compound; case; theory; remark; log10 relative uptake rate (H-terminated Si vs. SiO2, 150 °C, lower limit); log10 relative uptake rate (H-terminated Si vs. SiO2, 250 °C, lower limit); log10 relative uptake rate (H-terminated Si vs. SiO2, 350 °C, lower limit); upper bound on log10 of the ratio of the uptake rate on H-terminated Si to that on SiO2 at 150 °C; upper bound on log10 of the ratio of the uptake rate on H-terminated Si to that on SiO2 at 250 °C; upper bound on log10 of the ratio of the uptake rate on H-terminated Si to that on SiO2 at 350 °C
(100)-oriented Si substrate (2×1, every dimer atom bonded to one H) relative to an amorphous SiO2 substrate (4.1 OH/nm²); initial uptake of trichloro(cyclopentadienyl)hafnium with no inhibitor, precursor pressure of 10 Pa; transition-state theory on rev-vdW-DF2//r2SCAN+rVV10 (no better than guessing on published processes); "this method missed its lab check on sticking probabilities; first steps on ideal surfaces, not a film's selectivity; one patch of a glass that a learned potential made; the limits are for a further step that takes 1 s or no time; the slab has a lower form; this approach missed its lab check on selectivity; uptake on H-terminated Si may be too low; uptake on SiO2 may be too low"; -22.0; -17.6; -14.7; -12.5; -9.9; -8.2